Simulation summary

When V_W near the a-HfO2/1L-WS2 interface (z = 3.1 Å into the ML WS2 from interface 2, site with 6 S nearest neighbours) is calculated with TASK (remark: one site in one model; the carrier is trapped on other atoms nearby; the same calculation in HSE06 missed its lab check), the effective correlation energy U (charge -1) is 0.58 eV and the effective correlation energy U (charge -2) is 0.57 eV. We ran r²SCAN on an N vacancy near the interface of Si3N4 on GaN(1-100) (1.3 Å into the amorphous Si3N4 from interface 2, at a site bonded to 3 Si) (remark: one site in one model; the defect moves or rebonds away from this site; not converged with the cell's size; the same calculation in HSE06 missed its lab check) and found that its effective correlation energy U (charge +2) is -0.01 eV and its effective correlation energy U (charge +1) is 2.05 eV. We ran r²SCAN on N interstitial near the SiO2/Si3N4 interface (d = 1.2 Å from interface 1 into a-SiO2, bonding: 1 N (q = +3), 3 Si (q = -3)) (remark: one site in one model; the defect moves or rebonds away from this site; its depth differs with its charge; the same calculation in HSE06 missed its lab check) and found that its effective correlation energy U (charge 0) is 0.79 eV. We ran HSE on interstitial H near the Si(001)/HfO2 interface (0.6 Å on the a-HfO2 side of interface 2, the lower (001) face of Si, +1 state bonded to 1 O, -1 state bonded to 1 Si) (remark: one site in one model; this method missed its lab check) and found that its effective correlation energy U (charge 0) is -1.77 eV.